Calculated properties

Within r²SCAN, barium hexafluoroplumbate(IV) (space group C2/m) is found to have a formation enthalpy of -2.9 eV/atom.
Within r²SCAN, tin monophosphide (space group P-3) is found to have a formation enthalpy of -0.1 eV/atom.